Simulation summary

* TiSn4S6 (space group Cc, #9): r²SCAN+rVV10 magnetic moment 0.00 μB/atom